Relaxed structures from a DFT study of interstitial O near the interface of Hf0.5Zr0.5O2/SiO2 on Si(001)

They can include metastable forms and reference structures, such as a clean host or a free molecule. Learned potentials proposed many of the starting structures, and made any amorphous part.

A periodic cell (H4Hf17O131Si122Zr16), relaxed in r2SCAN:
290
Lattice="10.8885 0 0 0 10.8885 0 1.0861 -0.355 38.0228" pbc="T T T"
O 2.814 2.75 0.156
O 8.273 8.139 0.208
Si 4.003 3.865 0.297
Si 9.432 9.28 0.268
Si 1.556 1.747 0.423
Si 1.971 7.061 0.386
Si 4.059 9.412 0.448
Si 7.169 6.983 0.502
Si 7.477 1.814 0.579
Si 9.142 3.599 0.623
Si 2.778 0.072 1.645
Si 0.199 8.154 1.562
Si 8.444 0.032 1.726
Si 5.633 2.788 1.671
Si 2.99 5.475 1.735
Si 8.265 5.402 1.824
Si 5.591 8.205 1.756
Si 0.06 2.777 1.866
Si 4.221 1.399 3.009
Si 9.735 6.815 3.033
Si 1.475 9.548 3.026
Si 1.514 4.177 3.091
Si 6.984 9.592 3.064
Si 9.732 1.315 3.213
Si 6.873 4.12 3.183
Si 4.292 6.822 3.151
Si 5.576 0.042 4.416
Si 2.873 2.759 4.411
Si 2.857 8.205 4.416
Si 8.344 8.191 4.403
Si 0.195 -0.034 4.524
Si 8.293 2.722 4.47
Si 0.165 5.504 4.477
Si 5.587 5.484 4.563
Si 1.539 1.396 5.824
Si 6.922 1.382 5.823
Si 4.191 4.104 5.843
Si 9.67 4.109 5.812
Si 1.512 6.869 5.828
Si 6.991 6.861 5.84
Si 9.667 9.526 5.837
Si 4.222 9.561 5.801
Si 2.878 0.036 7.196
Si 8.293 0.019 7.174
Si 11.026 2.742 7.182
Si 5.577 2.754 7.184
Si 2.85 5.491 7.188
Si 8.33 5.477 7.199
Si 5.59 8.209 7.188
Si 11.021 8.183 7.207
Si 1.472 4.147 8.536
Si 6.94 4.119 8.545
Si 1.483 9.561 8.55
Si 4.238 1.402 8.557
Si 9.639 1.384 8.555
Si 4.227 6.83 8.563
Si 9.669 6.833 8.592
Si 6.955 9.56 8.563
Si 5.61 0.046 9.91
Si 10.968 -0.012 9.921
Si 2.86 2.804 9.861
Si 8.285 2.768 9.927
Si 5.608 5.476 9.935
Si 2.838 8.194 9.906
Si 11.016 5.475 9.955
Si 8.29 8.186 9.955
Si 1.473 1.421 11.137
Si 4.251 9.54 11.216
Si 6.938 1.407 11.312
Si 4.218 4.131 11.276
Si 9.622 4.14 11.315
Si 1.475 6.854 11.316
Si 6.959 6.817 11.353
Si 9.618 9.519 11.379
Si 2.861 0.083 12.423
Si 11.012 2.714 12.542
Si 2.903 5.541 12.636
Si 8.239 0.029 12.723
Si 5.535 2.751 12.66
Si 5.561 8.199 12.662
Si 8.318 5.488 12.792
Si 10.999 8.153 12.773
Si 1.515 4.103 13.818
Si 1.561 9.664 13.821
Si 4.14 1.328 13.931
Si 9.699 1.372 13.986
Si 6.825 4.116 14.066
Si 4.149 6.939 14.109
Si 6.792 9.619 14.107
Si 9.615 6.905 14.304
H 0.652 4.991 14.628
Si 2.575 2.538 15.15
Si 8.444 2.882 15.231
Si 0.465 0.25 15.26
Si 3.15 8.78 15.271
Si 4.928 10.46 15.288
Si 5.754 5.804 15.383
Si 7.947 8.125 15.486
O 1.431 1.499 15.68
O 9.247 4.189 15.795
O 6.85 6.944 15.804
Si 9.964 5.546 16.293
O 3.211 3.147 16.511
O 8.161 1.966 16.568
H 5.275 0.012 16.669
O 2.32 8.563 16.702
O 11.171 10.34 16.683
O 5.141 5.278 16.8
O 8.477 8.692 16.962
O 11.23 5.003 17.175
O 9.12 6.291 17.501
Si 1.132 9.269 17.578
O 7.067 3.858 17.866
Si 8.161 2.675 18.035
O 10.905 8.185 18.045
Si 3.055 2.915 18.1
Si 5.628 4.536 18.145
Si 9.325 7.807 18.055
O 9.701 3.13 18.413
O 3.034 1.346 18.49
Si 11.05 4.111 18.535
O 1.652 3.485 18.669
O 4.41 3.598 18.686
O 1.848 9.939 18.869
O 7.471 1.683 19.091
O 5.951 5.585 19.33
Si 2.19 0.48 19.57
O 8.786 7.91 19.6
O 0.756 1.188 19.891
O 10.78 4.896 19.929
O 6.713 10.159 19.988
O 9.224 0.315 20.32
Si 7.615 0.606 20.278
Si 6.478 5.239 20.82
O 3.021 0.403 20.949
Si 10.486 1.059 20.988
O 7.941 4.594 21.02
Si 9.208 8.091 21.169
Hf 6.07 8.869 21.32
O 10.475 8.965 21.43
O 5.427 4.191 21.509
O 6.475 6.727 21.5
Zr 9.888 4.575 21.632
O 7.234 1.188 21.722
O 3.357 5.75 21.684
O 10.161 2.49 21.765
O 4.229 8.247 21.911
O 9.383 6.663 21.985
O 1.63 7.682 22.136
O 7.929 8.685 22.082
O 2.992 3.118 22.155
Si 4.007 4.36 22.22
O 11.007 0.289 22.326
Si 3.1 7.182 22.381
O 5.432 10.325 22.602
Hf 3.254 1.021 22.821
O 11.395 4.822 23.078
Zr 0.734 9.221 23.077
Zr 7.678 6.668 23.337
O 2.61 9.953 23.329
Hf 6.668 0.86 23.59
O 5 1.971 23.61
O 1.658 1.822 23.7
O 6.55 5.046 23.839
Hf 10.496 1.573 23.908
O 3.92 4.593 23.876
O 8.949 4.91 23.9
O 8.493 2.014 24
O 3.409 7.198 24.058
O 5.947 7.629 24.072
Zr 4.499 9.197 24.145
Hf 1.92 3.832 24.153
O 11.538 7.836 24.66
O 10.677 -0.212 24.756
Zr 10.501 6.016 24.752
O 8.809 7.481 24.809
O 6.311 10.154 24.922
Zr 7.613 3.649 25.026
Hf 5.109 5.944 25.005
O 3.777 0.351 25.062
O 11.059 3.109 25.241
O 1.471 5.477 25.454
O 6.674 1.691 25.578
Zr 4.621 2.241 25.764
O 2.765 3.021 25.902
O 5.67 4.049 25.947
Hf 2.207 7.328 26.026
O 3.765 8.773 26.061
O 6.772 6.295 26.344
O 3.829 6.056 26.537
O 9.857 6.002 26.634
O 8.689 9.76 26.567
Zr 6.885 -0.241 26.807
Hf 8.368 7.595 26.816
Hf 10.589 10.47 26.798
O 1.52 0.808 26.889
O 8.065 3.763 26.946
O 1.316 9.135 26.888
Zr 3.08 10.487 26.931
O 9.995 1.5 27.087
Hf 0.976 2.746 27.155
O 4.775 0.881 27.373
O 6.58 8.799 27.616
Zr 6.554 4.932 27.917
O 1.929 6.873 28.065
O 10.009 7.922 28.091
O 7.345 1.142 28.241
O 10.455 3.937 28.244
Hf 8.937 2.523 28.443
O 4.956 3.646 28.447
O 2.299 3.754 28.356
Zr 3.398 5.474 28.527
O 8.081 6.18 28.585
Hf 10.012 5.871 28.809
O 5.255 6.402 28.899
O 2.819 9.713 28.919
O 10.657 10.346 28.901
Zr 0.868 8.526 29.029
Zr 5.656 1.886 29.255
O 0.942 1.874 29.413
Hf 5.811 8.332 29.444
O 7.339 3.477 29.456
O 5.448 10.472 29.7
O 3.769 1.506 29.938
O 11.121 6.942 30.187
O 9.293 1.889 30.339
Hf 2.382 2.961 30.258
O 2.934 5.098 30.422
O 7.41 8.197 30.448
Zr 10.919 0.495 30.646
Hf 3.643 10.364 30.571
O 9.581 4.688 30.791
O 4.448 8.477 30.958
O 0.949 9.373 30.956
O 5.869 2.529 31.317
Zr 7.952 3.262 31.474
O 2.007 0.875 31.665
O 1.075 3.694 31.709
Si 10.606 4.52 32.019
Si 7.741 8.418 32.013
O 3.523 3.374 32.135
O 7.107 4.968 32.151
Hf 11.196 7.88 32.213
O 2.425 7.229 32.327
O 9.205 7.862 32.272
O 9.912 0.12 32.373
O 7.497 9.97 32.375
Zr 2.544 5.189 32.539
Si 4.859 2.614 32.596
O 7.826 1.72 32.71
O 11.253 5.83 32.696
O 6.536 7.618 32.85
O 3.249 9.854 32.763
Si 8.433 0.26 33.007
O 4.304 1.131 32.986
O 4.759 5.967 33.027
Hf 4.087 7.971 33.026
Si 2.789 0.492 33.062
O 9.787 3.616 33.134
Si 6.406 5.965 33.178
O 5.447 3.347 33.933
O 11.208 8.731 34.01
O 1.952 0.793 34.378
O 2.457 5.23 34.505
O 8.265 0.08 34.63
O 7.202 5.847 34.596
Si 9.998 3.456 34.795
O 3.436 7.643 34.889
O 11.52 2.896 35.143
O 8.802 2.525 35.319
O 9.268 7.478 35.329
O 3.492 2.555 35.414
O 9.652 4.926 35.362
Si 10.762 8.157 35.444
Si 1.964 1.963 35.515
Si 5.117 2.82 35.459
Si 2.461 6.489 35.525
Si 7.819 1.265 35.636
O 6.207 1.597 35.598
Si 8.499 6.071 35.562
O 11.839 7.008 35.815
O 5.429 3.817 36.716
O 10.797 9.234 36.694
O 1.855 1.28 36.983
O 2.877 5.919 36.993
O 8.155 0.818 37.143
O 7.872 6.002 37.061
H 10.709 3.662 37.313
H 5.792 9.64 37.264
O 4.057 7.929 37.989

A periodic cell (H4Hf17O131Si122Zr16), relaxed in r2SCAN:
290
Lattice="10.8885 0 0 0 10.8885 0 1.0861 -0.355 38.0228" pbc="T T T"
O 2.827 2.768 0.134
O 8.289 8.152 0.185
Si 9.44 9.302 0.248
Si 4.011 3.889 0.277
Si 1.571 1.763 0.41
Si 1.984 7.081 0.375
Si 4.076 9.424 0.398
Si 7.182 7.001 0.485
Si 7.491 1.834 0.561
Si 9.16 3.615 0.588
Si 0.217 8.182 1.529
Si 2.804 0.086 1.601
Si 5.652 2.817 1.639
Si 8.465 0.057 1.701
Si 3.011 5.499 1.714
Si 5.607 8.23 1.719
Si 0.077 2.801 1.838
Si 8.289 5.42 1.786
Si 4.244 1.418 2.96
Si 9.759 6.835 2.984
Si 1.502 9.57 2.984
Si 7.004 9.615 3.022
Si 6.9 4.143 3.145
Si 1.533 4.198 3.054
Si 4.319 6.847 3.116
Si 9.758 1.336 3.181
Si 8.372 8.212 4.344
Si 5.599 0.067 4.363
Si 8.32 2.746 4.426
Si 2.899 2.779 4.357
Si 0.188 5.53 4.425
Si 2.883 8.23 4.371
Si 0.228 -0.011 4.479
Si 5.619 5.51 4.52
Si 4.251 9.589 5.745
Si 1.573 1.419 5.769
Si 6.945 1.405 5.763
Si 4.217 4.125 5.782
Si 9.701 4.137 5.758
Si 1.537 6.887 5.767
Si 7.026 6.891 5.782
Si 9.698 9.54 5.776
Si 8.322 0.038 7.093
Si 2.914 0.065 7.139
Si 5.6 2.775 7.117
Si 11.069 2.774 7.114
Si 2.876 5.513 7.12
Si 8.362 5.51 7.135
Si 5.624 8.238 7.12
Si 11.056 8.201 7.143
Si 9.674 1.408 8.448
Si 4.271 1.429 8.503
Si 1.524 4.161 8.482
Si 6.958 4.154 8.456
Si 4.254 6.858 8.475
Si 9.712 6.852 8.526
Si 1.526 9.577 8.473
Si 6.987 9.592 8.49
Si 11.007 0.022 9.802
Si 5.646 0.075 9.845
Si 2.914 2.83 9.828
Si 8.314 2.792 9.795
Si 5.611 5.498 9.842
Si 2.897 8.224 9.833
Si 11.064 5.488 9.883
Si 8.328 8.219 9.863
Si 1.505 1.423 11.049
Si 6.969 1.478 11.205
Si 9.647 4.124 11.189
Si 1.537 6.878 11.223
Si 6.959 6.851 11.213
Si 4.295 9.579 11.166
Si 9.654 9.592 11.248
Si 4.268 4.174 11.259
Si 2.892 0.113 12.37
Si 11.021 2.689 12.436
Si 8.276 0.111 12.582
Si 5.626 2.798 12.635
Si 8.3 5.486 12.579
Si 2.926 5.575 12.616
Si 5.627 8.223 12.591
Si 11.048 8.225 12.587
Si 1.499 4.075 13.712
Si 1.623 9.638 13.755
Si 9.749 1.347 13.931
Si 4.18 1.389 13.861
Si 9.721 6.806 13.936
Si 6.983 4.141 14.04
Si 6.831 9.746 13.967
Si 4.247 6.96 14.058
Si 2.566 2.545 15.066
Si 10.919 5.189 15.081
O 7.894 9.199 15.108
Si 0.516 0.192 15.201
Si 8.704 2.984 15.206
Si 3.254 8.815 15.213
Si 4.98 10.524 15.183
Si 5.851 5.798 15.329
O 1.504 1.429 15.628
Si 8.37 7.738 15.611
O 9.809 4.114 15.697
O 7.051 6.813 15.767
H 0.814 5.826 16.163
O 3.101 3.297 16.405
O 8.192 2.195 16.544
H 5.364 0.066 16.558
O 11.202 10.244 16.609
O 5.142 5.417 16.748
O 2.496 8.668 16.691
O 8.998 7.928 17.089
Si 1.305 9.361 17.572
O 6.566 3.604 17.942
Si 2.67 3.33 17.965
Si 7.911 2.71 18.053
O 1.143 3.899 18.1
O 10.173 5.84 18.097
Si 5.366 4.665 18.152
Si 9.904 7.415 18.317
O 11.302 8.223 18.3
O 2.768 1.85 18.581
O 9.306 3.407 18.552
O 3.893 4.171 18.647
Si 10.6 4.404 18.71
O 1.997 10.251 18.731
O 7.466 1.507 19.011
O 5.95 5.605 19.336
Si 2.13 0.748 19.56
O 9.091 7.658 19.721
O 0.639 1.294 19.94
O 6.723 10.064 20.02
Si 7.587 0.541 20.291
O 10.837 4.644 20.283
O 9.19 0.262 20.442
Si 6.415 5.213 20.841
O 2.999 0.569 20.906
Si 10.445 1.027 21.088
O 7.877 4.578 21.091
Si 9.259 7.983 21.3
Hf 6.046 8.802 21.355
O 5.338 4.158 21.483
O 6.407 6.677 21.556
O 10.424 8.972 21.608
O 7.147 1.194 21.694
O 3.307 5.747 21.721
O 10.058 2.394 21.943
Zr 9.766 4.454 21.869
O 4.19 8.229 21.948
O 7.91 8.575 22.094
O 2.902 3.131 22.202
Si 3.941 4.351 22.244
O 9.412 6.596 22.18
O 1.591 7.671 22.202
O 11.097 0.284 22.378
Si 3.061 7.172 22.429
O 5.452 10.27 22.62
Hf 3.193 1.041 22.817
O 11.344 4.785 23.201
Zr 0.735 9.223 23.172
O 2.628 9.964 23.323
Zr 7.623 6.633 23.404
Hf 6.629 0.847 23.584
O 4.943 1.936 23.616
O 1.642 1.811 23.791
O 3.883 4.573 23.907
O 6.497 5.002 23.873
Hf 10.477 1.538 23.993
O 8.896 4.855 24
O 8.453 1.959 24.059
O 3.379 7.182 24.103
O 5.912 7.605 24.119
Hf 1.889 3.818 24.235
Zr 4.475 9.192 24.18
O 11.517 7.822 24.737
Zr 10.468 6.016 24.8
O 10.66 10.62 24.801
O 8.765 7.459 24.864
O 6.286 10.145 24.938
Hf 5.067 5.916 25.044
O 3.75 0.322 25.123
Zr 7.551 3.604 25.087
O 11.026 3.065 25.314
O 1.43 5.462 25.529
O 6.613 1.669 25.599
Zr 4.571 2.202 25.792
O 2.733 3.009 25.977
O 5.62 4.02 25.994
Hf 2.184 7.307 26.084
O 3.739 8.755 26.098
O 6.739 6.263 26.376
O 3.802 6.031 26.582
O 8.652 9.74 26.601
O 9.82 5.983 26.682
Zr 6.853 10.63 26.826
O 1.483 0.775 26.927
Hf 8.33 7.575 26.862
O 1.294 9.111 26.942
Hf 10.555 10.431 26.853
O 8.026 3.738 26.991
Zr 3.05 10.464 26.977
O 9.954 1.459 27.123
Hf 0.947 2.713 27.22
O 4.739 0.873 27.418
O 6.537 8.783 27.636
Zr 6.519 4.916 27.961
O 1.915 6.86 28.12
O 9.981 7.913 28.124
O 7.31 1.122 28.263
O 10.416 3.91 28.28
O 2.258 3.747 28.408
Hf 8.904 2.494 28.476
O 4.918 3.644 28.505
Zr 3.378 5.454 28.575
O 8.046 6.166 28.624
Hf 9.978 5.848 28.84
O 5.232 6.39 28.937
O 10.625 10.325 28.945
O 2.791 9.693 28.964
Zr 0.844 8.503 29.069
Zr 5.625 1.869 29.28
O 0.917 1.852 29.436
O 7.309 3.454 29.485
Hf 5.785 8.321 29.47
O 5.427 10.458 29.732
O 3.74 1.488 29.968
O 11.091 6.917 30.216
Hf 2.356 2.94 30.294
O 9.267 1.871 30.372
O 2.918 5.078 30.467
O 7.393 8.191 30.463
Hf 3.624 10.351 30.605
Zr 10.893 0.477 30.682
O 9.549 4.675 30.808
O 4.424 8.46 30.982
O 0.915 9.354 30.991
O 5.838 2.514 31.335
Zr 7.921 3.247 31.5
O 1.98 0.858 31.69
O 1.041 3.674 31.73
Si 10.574 4.504 32.035
Si 7.715 8.404 32.03
O 3.485 3.346 32.172
O 7.074 4.959 32.153
Hf 11.167 7.855 32.235
O 2.396 7.208 32.347
O 9.175 7.845 32.298
O 9.882 0.108 32.402
O 7.467 9.955 32.393
Si 4.831 2.593 32.613
Zr 2.512 5.17 32.567
O 7.788 1.703 32.732
O 11.222 5.807 32.723
O 3.222 9.835 32.784
O 6.503 7.604 32.858
Si 8.4 0.245 33.027
O 4.284 1.106 33.002
Hf 4.061 7.951 33.043
Si 2.766 0.473 33.084
O 9.747 3.599 33.142
O 4.731 5.949 33.051
Si 6.378 5.951 33.186
O 5.437 3.334 33.934
O 11.2 8.729 34.014
O 1.93 0.781 34.397
O 2.426 5.22 34.53
O 8.231 0.067 34.648
O 7.189 5.838 34.595
Si 9.972 3.447 34.802
O 3.409 7.637 34.904
O 11.498 2.889 35.136
O 8.776 2.519 35.331
O 9.255 7.479 35.322
O 3.473 2.561 35.407
O 9.636 4.922 35.361
Si 10.747 8.161 35.446
Si 1.946 1.966 35.516
Si 5.099 2.822 35.462
Si 2.434 6.484 35.54
Si 7.791 1.259 35.646
O 6.181 1.594 35.618
Si 8.487 6.071 35.555
O 11.816 7.009 35.833
O 5.421 3.842 36.694
O 10.789 9.259 36.674
O 1.848 1.29 36.985
O 2.862 5.914 37.001
O 8.141 0.809 37.148
O 7.863 6.013 37.054
H 5.805 9.64 37.208
H 10.734 3.681 37.282
O 4.075 7.935 37.951

A periodic cell (H4Hf17O131Si122Zr16), relaxed in r2SCAN:
290
Lattice="10.8885 0 0 0 10.8885 0 1.0861 -0.355 38.0228" pbc="T T T"
O 2.83 2.765 0.139
O 8.293 8.148 0.188
Si 4.015 3.885 0.281
Si 9.443 9.297 0.252
Si 1.575 1.759 0.415
Si 1.987 7.076 0.38
Si 4.079 9.42 0.403
Si 7.185 6.997 0.489
Si 7.495 1.829 0.566
Si 9.164 3.61 0.592
Si 0.221 8.178 1.534
Si 2.807 0.083 1.606
Si 5.655 2.813 1.644
Si 8.469 0.053 1.706
Si 3.015 5.495 1.719
Si 5.611 8.227 1.723
Si 0.081 2.797 1.843
Si 8.293 5.416 1.79
Si 4.248 1.414 2.964
Si 9.762 6.83 2.989
Si 1.505 9.565 2.989
Si 7.008 9.611 3.026
Si 6.904 4.139 3.149
Si 1.536 4.194 3.058
Si 4.323 6.843 3.12
Si 9.761 1.331 3.186
Si 8.375 8.208 4.348
Si 5.603 0.063 4.367
Si 8.323 2.742 4.43
Si 2.902 2.775 4.361
Si 0.191 5.526 4.429
Si 2.886 8.225 4.375
Si 0.231 -0.016 4.483
Si 5.623 5.506 4.524
Si 4.255 9.585 5.749
Si 1.577 1.414 5.774
Si 6.948 1.401 5.767
Si 4.22 4.122 5.786
Si 9.704 4.133 5.762
Si 1.54 6.883 5.772
Si 7.029 6.888 5.786
Si 9.701 9.536 5.78
Si 8.325 0.034 7.097
Si 2.917 0.061 7.143
Si 5.603 2.771 7.122
Si 11.072 2.77 7.119
Si 2.879 5.509 7.124
Si 8.365 5.506 7.139
Si 5.627 8.234 7.124
Si 11.059 8.197 7.148
Si 4.274 1.425 8.507
Si 9.677 1.403 8.452
Si 6.962 4.149 8.46
Si 1.528 4.157 8.486
Si 9.715 6.848 8.531
Si 4.257 6.854 8.479
Si 1.53 9.572 8.478
Si 6.991 9.587 8.494
Si 11.011 0.018 9.807
Si 5.649 0.071 9.849
Si 2.917 2.826 9.832
Si 8.317 2.788 9.799
Si 5.614 5.494 9.847
Si 2.9 8.22 9.837
Si 11.067 5.484 9.887
Si 8.332 8.215 9.868
Si 1.508 1.419 11.054
Si 6.972 1.473 11.209
Si 9.651 4.119 11.193
Si 6.963 6.847 11.218
Si 1.54 6.873 11.226
Si 4.299 9.575 11.171
Si 4.271 4.169 11.263
Si 9.657 9.587 11.253
Si 2.896 0.108 12.375
Si 11.024 2.685 12.44
Si 8.28 0.107 12.586
Si 5.63 2.793 12.639
Si 8.304 5.481 12.583
Si 2.929 5.57 12.619
Si 5.631 8.218 12.596
Si 11.051 8.22 12.592
Si 1.502 4.07 13.716
Si 1.627 9.633 13.759
Si 9.754 1.342 13.935
Si 4.184 1.384 13.865
Si 9.725 6.801 13.941
Si 6.988 4.136 14.045
Si 6.836 9.741 13.972
Si 4.25 6.955 14.062
Si 2.57 2.54 15.07
Si 10.924 5.184 15.086
O 7.901 9.196 15.112
Si 0.52 0.187 15.205
Si 8.709 2.979 15.211
Si 3.258 8.81 15.217
Si 4.985 10.519 15.188
Si 5.854 5.792 15.333
O 1.508 1.424 15.632
Si 8.374 7.733 15.615
O 9.813 4.108 15.702
O 7.052 6.811 15.768
H 0.819 5.82 16.168
O 3.106 3.291 16.409
O 8.197 2.188 16.548
H 5.368 0.062 16.563
O 11.207 10.239 16.614
O 2.501 8.663 16.695
O 5.148 5.41 16.752
O 8.998 7.919 17.095
Si 1.309 9.355 17.576
O 6.571 3.596 17.946
Si 2.675 3.323 17.969
Si 7.916 2.703 18.057
O 1.148 3.893 18.105
O 10.177 5.833 18.101
Si 5.37 4.657 18.156
Si 9.908 7.408 18.321
O 11.306 8.216 18.302
O 2.772 1.843 18.584
O 9.311 3.4 18.556
O 3.898 4.163 18.651
Si 10.605 4.397 18.715
O 2 10.244 18.737
O 7.471 1.5 19.015
O 5.955 5.598 19.34
Si 2.135 0.742 19.564
O 9.097 7.651 19.726
O 0.644 1.288 19.944
O 6.728 10.058 20.024
Si 7.591 0.534 20.295
O 10.842 4.637 20.288
O 9.195 0.256 20.447
Si 6.419 5.205 20.846
O 3.003 0.564 20.91
Si 10.45 1.021 21.092
O 7.881 4.572 21.097
Si 9.264 7.976 21.305
Hf 6.05 8.795 21.358
O 5.342 4.151 21.488
O 6.41 6.67 21.561
O 10.428 8.967 21.613
O 7.151 1.188 21.698
O 3.312 5.74 21.726
O 10.062 2.387 21.948
Zr 9.771 4.447 21.874
O 4.194 8.222 21.951
O 7.913 8.567 22.097
O 2.906 3.125 22.207
Si 3.945 4.345 22.25
O 9.417 6.59 22.184
O 1.595 7.665 22.206
O 11.104 0.278 22.381
Si 3.065 7.165 22.433
O 5.459 10.262 22.624
Hf 3.197 1.034 22.822
O 11.349 4.779 23.205
Zr 0.74 9.217 23.177
O 2.633 9.957 23.327
Zr 7.628 6.625 23.408
Hf 6.634 0.84 23.588
O 4.947 1.928 23.62
O 1.646 1.804 23.796
O 3.889 4.566 23.912
O 6.502 4.995 23.879
Hf 10.482 1.532 23.998
O 8.901 4.848 24.003
O 8.458 1.952 24.064
O 3.383 7.176 24.108
O 5.916 7.598 24.123
Hf 1.894 3.811 24.239
Zr 4.48 9.185 24.184
O 11.521 7.816 24.741
Zr 10.473 6.009 24.804
O 10.665 10.613 24.805
O 8.768 7.451 24.869
O 6.29 10.138 24.942
Hf 5.072 5.91 25.05
O 3.754 0.316 25.128
Zr 7.556 3.597 25.093
O 11.03 3.059 25.319
O 1.435 5.456 25.533
O 6.617 1.662 25.602
Zr 4.575 2.196 25.796
O 2.738 3.003 25.981
O 5.625 4.013 26
Hf 2.188 7.301 26.088
O 3.743 8.748 26.102
O 6.743 6.257 26.382
O 3.806 6.025 26.587
O 8.657 9.732 26.606
O 9.824 5.976 26.686
Zr 6.858 10.623 26.83
O 1.487 0.769 26.931
Hf 8.334 7.568 26.867
O 1.298 9.104 26.946
Hf 10.56 10.424 26.858
O 8.031 3.731 26.996
Zr 3.055 10.457 26.982
O 9.958 1.452 27.127
Hf 0.952 2.706 27.224
O 4.744 0.867 27.422
O 6.541 8.777 27.64
Zr 6.524 4.909 27.966
O 1.919 6.853 28.124
O 9.986 7.906 28.128
O 7.315 1.116 28.267
O 10.42 3.903 28.285
O 2.263 3.741 28.412
Hf 8.909 2.487 28.48
O 4.923 3.638 28.511
Zr 3.382 5.448 28.58
O 8.052 6.159 28.629
Hf 9.983 5.841 28.845
O 5.237 6.384 28.942
O 10.63 10.318 28.949
O 2.797 9.686 28.968
Zr 0.849 8.496 29.073
Zr 5.63 1.862 29.285
O 0.922 1.845 29.441
O 7.314 3.447 29.49
Hf 5.79 8.315 29.475
O 5.432 10.452 29.737
O 3.745 1.481 29.973
O 11.096 6.91 30.221
Hf 2.361 2.933 30.299
O 9.271 1.863 30.376
O 2.922 5.072 30.472
O 7.398 8.185 30.467
Hf 3.628 10.344 30.61
Zr 10.898 0.47 30.687
O 9.554 4.668 30.814
O 4.429 8.453 30.987
O 0.921 9.347 30.995
O 5.844 2.506 31.34
Zr 7.926 3.24 31.504
O 1.985 0.851 31.694
O 1.046 3.667 31.736
Si 10.579 4.497 32.04
Si 7.72 8.398 32.034
O 3.491 3.34 32.175
O 7.079 4.952 32.157
Hf 11.172 7.848 32.239
O 9.18 7.838 32.302
O 9.887 0.101 32.407
O 2.402 7.202 32.352
O 7.473 9.948 32.398
Si 4.836 2.586 32.617
Zr 2.518 5.163 32.572
O 7.794 1.697 32.737
O 11.227 5.8 32.727
O 3.227 9.828 32.789
O 6.508 7.598 32.862
Si 8.405 0.238 33.032
O 4.289 1.1 33.007
Hf 4.067 7.945 33.047
Si 2.771 0.467 33.089
O 9.752 3.592 33.147
O 4.736 5.942 33.055
Si 6.383 5.945 33.19
O 5.442 3.327 33.939
O 11.206 8.722 34.019
O 1.936 0.774 34.402
O 2.432 5.213 34.534
O 7.195 5.831 34.599
O 8.236 0.06 34.653
Si 9.977 3.44 34.808
O 3.415 7.63 34.909
O 11.503 2.883 35.141
O 8.781 2.513 35.336
O 9.261 7.473 35.326
O 3.478 2.554 35.412
O 9.641 4.916 35.366
Si 10.753 8.155 35.45
Si 1.952 1.96 35.52
Si 5.104 2.816 35.466
Si 2.44 6.478 35.544
O 6.186 1.587 35.622
Si 8.492 6.065 35.56
Si 7.797 1.252 35.651
O 11.821 7.003 35.837
O 5.426 3.836 36.698
O 10.794 9.253 36.678
O 1.853 1.284 36.99
O 2.868 5.909 37.006
O 7.867 6.008 37.058
O 8.146 0.803 37.153
H 5.807 9.638 37.212
H 10.741 3.673 37.286
O 4.078 7.931 37.956
